Calculated properties

With r²SCAN shifted to the HSE06 gap, we obtain for LaWO4Cl in Pnma an index of refraction along a at a wavelength of 589 nm of 2.10, a refractive index n$_b$ at 589 nm of 2.05 and a refractive index along the c axis at 589 nm of 2.09. Calculations on C$_5$H$_2$Cl$_3$N in P2$_1$/c with r²SCAN+rVV10 shifted to the HSE06 gap yield a refractive index at 589 nm in a direction 29° from the a axis of 1.56, a n (λ = 589 nm, E at 35° to c) of 1.93 and a refractive index n$_b$ at 589 nm of 2.13.